Simulation summary

[HSE06+BSE] ferroelectric orthorhombic HfO2, -0.5% uniaxial strain along [100]: binding energy of the lowest zero-momentum exciton = 0.604 eV, lowest dipole-allowed exciton energy = 5.729 eV, real part of the complex refractive index at 589 nm with excitonic effects = 2.247; vs observed: unstrained HfO2 (phase not stated): refractive index = 2.122 (at 589 nm)
[PET-MAD-S 1.6 (machine-learned potential)] AlMoNb4 in P4/mmm: c44 = 43.00 GPa, Hill-averaged Poisson ratio = 0.364, longitudinal wave speed c_L in a polycrystal = 5.118 km s⁻¹, aggregate shear-wave velocity V_S = 2.364 km s⁻¹, Debye characteristic temperature from elastic data = 306.2 K
[optB88-vdW+U] CoO2Se2Sr2Zn in P3m1 (remark: not the ground state): magnetic moment per atom = 0.38 μB per atom
[r²SCAN+D3(BJ)-ATM] AlO8V2Y in I-4: calculated band gap = 2.44 eV
[CAM-B3LYP] ordered Hg0.2Zn0.8S0.2Se0.8 in R3m: K_0 = 63 GPa
[LDA] AgSn2Y in P4/mmm: average volume per atom = 21.9 A^3/atom
[HSE06] NiCoAl in Cmcm (remark: doubtful): E_form = -0.52 eV atom⁻¹
[HSE06] BiO8ScV2 in I-4m2 (remark: doubtful: it includes the strain energy of another functional's geometry): enthalpy of mixing ΔH_mix from the I41/amd end members BiVO4 and ScVO4 = 35.65 meV atom⁻¹
[r²SCAN] Cu2Pt3 in P-3m1: DOS within ~0.2 eV of E_F = 1.296 states/eV per atom
[PBEsol] AlCs2F6Rb in Fm-3m: frequency of the lowest Γ-point optical mode (negative values denote imaginary frequencies) = 45.83 cm-1, orientationally averaged electronic relative permittivity ε_r,∞ = 2.296, zero-frequency electronic refractive index (directional average) = 1.515, signed birefringence (n_ε − n_ω) = 0.000
[PBEsol] Cu3Au-type GeMn3 (remark: without LO-TO splitting): top zone-centre optical mode = 306 cm-1
[LDA (VWN)] TaO in P4/nmm, on the lattice of VO: DOS within ~0.2 eV of E_F = 0.365 states/eV per atom, average v_F = 6.878 10⁵ m/s
[PBEsol] Na3O4Ta in C2/m (remark: doubtful): harmonic average of the effective mass of holes over crystal directions = 1.522 m_e
[PBEsol] Be6CdS7 in R3m: c13 = 44.05 GPa, c33 = 202.2 GPa, c44 = 43.03 GPa, Hill-averaged Poisson ratio = 0.255, longitudinal wave speed c_L in a polycrystal = 7.238 km s⁻¹, aggregate shear-wave velocity V_S = 4.149 km s⁻¹
[PBEsol] CdPbSSe in C2/m: harmonic average of the effective mass of holes over crystal directions = 0.468 m_e, G_VRH = 25.37 GPa, Young's modulus (Voigt–Reuss–Hill average) = 67.18 GPa, Hill-averaged Poisson ratio = 0.324, longitudinal wave speed c_L in a polycrystal = 3.607 km s⁻¹
[PET-OMat-S (machine-learned potential)] GeNi2 in P63/mmc (remark: without LO-TO splitting): top zone-centre optical mode = 292 cm-1
[vdW-DF3-opt2] CsCu3S2 in P-3m1: calculated E_g^dir = 1.808 eV
[evGW0@r²SCAN] BBa3O3P in P63/mmc: calculated band gap = 2.97 eV
[PBEsol] InSbSn in P63mc, -1.2% uniaxial strain along [0001]: calculated band gap = 0.00 eV
[PBEsol] Ag2CdTe4V in I-42m: aggregate shear-wave velocity V_S = 1.240 km s⁻¹, Debye characteristic temperature from elastic data = 134.0 K
[r²SCAN] Al5P3Sb2 in I-4m2: average volume per atom = 23.8 A^3/atom
[r²SCAN] GeTe in P3m1: DOS within ~0.4 eV of E_F = 0.107 states/eV per atom
[PBEsol+D3(BJ)] Ba3SSe2 in Immm: K_0 = 47 GPa
[r²SCAN] AgIn3Ir2 in P4/mmm: DOS within ~0.2 eV of E_F = 0.330 states/eV per atom
[PBEsol] Na2CdO2 in I4/mmm (remark: without LO-TO splitting): top zone-centre optical mode = 625 cm-1
[HSE06] GeNi in P4/nmm: DOS within ~0.2 eV of E_F = 0.233 states/eV per atom, average v_F = 8.026 10⁵ m/s
[HISS] AlBrCuGaS3 in Cm: calculated band gap = 3.06 eV
[r²SCAN+rVV10] Cl4OOsTl in C2/m, +2% biaxial strain in the (100) plane: DOS within ~0.2 eV of E_F = 0.472 states/eV per atom, strain-induced change in total energy = 9.152 meV atom⁻¹, average in-plane stress (tensile positive) = 3.219 GPa
[PET-OMAD-S (machine-learned potential)] Ge2LaRu2Sr in P4mm: frequency of the lowest Γ-point optical mode (negative values denote imaginary frequencies) = 103.1 cm-1
[mBEEF] IrMgSb in F-43m: average volume per atom = 19.5 A^3/atom
[optB88-vdW] AsBaGaRh2 in I4mm, +1% biaxial strain in the (100) plane: DOS within ~0.2 eV of E_F = 0.318 states/eV per atom, strain-induced change in total energy = 1.439 meV atom⁻¹, average in-plane stress (tensile positive) = 1.049 GPa
[PBEsol] Sc2ZnTiO6 in R-3: E_form = -2.95 eV atom⁻¹